DFT results

reaction Mo(EtCp)2* → Mo(EtCp)* + (EtCp)* on Mo(110) by optB88-vdW//rev-vdW-DF2 (remark: the same calculation in rev-vdW-DF2 missed its lab check) → Ea from the adsorbed reactant 0.37 eV